First-principles data

Q: What does GGA-PBEsol give for a Cl_N center (3-fold site) in Hf3BaN4 (P6_3/mmc, no. 194) (1 of 24 replaced)?
A: The ΔE_sub is 1.8 eV.

Task: estimate the HSEsol result for the (100) surface of dicopper tin trisulfide (Cu2SnS3) (Cmc2_1, no. 36) (11.4-Å-thick slab).
Answer: theoretical Eg 1.2 eV

Q: What does GGA-PBEsol give for a Cu_Mo× center in Al6Cu2Mo (P-3m1, no. 164) (calculated in a cell of 36 atoms)?
A: The density of states within about 0.4 eV of the Fermi energy is 0.392 states/eV per atom.

Q: What does r²SCAN give for Ga2ScLa (P4/mmm, no. 123)?
A: The density of states within about 0.4 eV of the Fermi energy is 0.579 states/eV per atom.

Task: estimate the GGA-PBEsol result for TlPbCsBr6 (P312, no. 149) (remark: doubtful).
Answer: hole effective mass mh* harmonically averaged over directions 6.126 m_0

Task: estimate the HSE06 result for a 2D sheet of cobaltic chloride (CoCl3) (R-3, no. 148) (1-layer).
Answer: E_vac − E_CBM 4.8 eV

Q: What does PET-OMat-S (machine-learned potential) give for the TlFe2Se2 (100) surface (I4/mmm, no. 139) (5.4-Å-thick slab)?
A: The surface energy is 0.5 J/m2.

Q: What does GGA-PBEsol give for the (110) surface of Z phase (CrNbN) (8.5-Å-thick slab)?
A: The density of states within about 0.2 eV of the Fermi energy is 0.462 states/eV per atom.